First-principles data

According to PBEsol+DMFT, Fe at the Bi position (7-fold site) in triclinic bismuth niobate (1 out of 4) has a largest persistent d-electron local moment in the paramagnet of 4.725 μ_B and a maximum equal-time d-shell moment of 4.751 μ_B.

According to HSE06, AgRh3Ni5 (space group Fmm2) has a cell volume per atom of 13 A^3/atom.

At the vdW-DF level, a corundum-type vanadium sesquioxide(11-20) slab (space group R-3c) (film thickness 9.5 Å) shows a calculated band gap Eg of 0.0 eV. In experiments on bulk V2O3 (phase not stated), the band gap is 0.6 eV (approximate, insulating phase below about 150 K).

At the r2SCAN+rVV10 level, neutral Mn on the Al site in MnAu5Al (space group P4/mmm) (28-atom supercell) shows an electronic DOS in a window of about ±0.4 eV centered on the Fermi energy of 0.314 states/eV per atom, a spin polarisation in the vicinity of the Fermi level of 0.99 %, a cell spin magnetic moment of 4.065 μ_B and a maximum atom-resolved spin moment of 4.491 μ_B.

According to r2SCAN, AgSbSe (space group Pnma) has an enthalpy of formation of -0.1 eV atom⁻¹.

According to r2SCAN-L, Zn at the Al position (next to 5 Al, 8 Cu and 1 Zr) in ZrCu7Al5 (space group Cm) (1 out of 10) (remark: doubtful: it includes the strain energy of another functional's geometry) has a substitutional energy of 0.5 eV.

At the LDA level, a neutral native C interstitial in Y8CP3Se3 (space group R-3m) (30-atom cell, μi = μi(pure element)) (remark: doubtful: it includes the strain energy of another functional's geometry) shows a ΔEf of -0.6 eV.

At the SevenNet-l3i5 (machine-learned potential) level, CoCuSn4 (space group R-3m) shows an isotropic shear modulus μ (Hill approximation) of 16.94 GPa, a Young's modulus (Voigt–Reuss–Hill average) of 47.02 GPa, a single-crystal elastic constant C11 of 90.55 GPa, a single-crystal elastic constant C12 of 56.18 GPa, a single-crystal elastic constant C13 of 60.96 GPa and a single-crystal elastic constant C33 of 89.33 GPa.

According to PBEsol, a TiNi2Sn(110) slab (space group Fm-3m) (film thickness 6.4 Å) has a work function Φ of 4.5 eV.

According to HSE06, MoPd2Ge3 (space group Pmc21) has an electronic DOS in a window of about ±0.4 eV centered on the Fermi energy of 0.235 states/eV per atom.

At the CHGNet 0.3.0 (machine-learned potential) level, CdCoOS (space group P4/nmm) shows a bulk elastic modulus of 43 GPa.

At the MACE-MPA-0 (machine-learned potential) level, a neutral As vacancy (site 1 of 2) in B4PAs2Sb (space group Pmm2) (32-atom cell, from the pure elements) shows a ΔEf of 3.9 eV.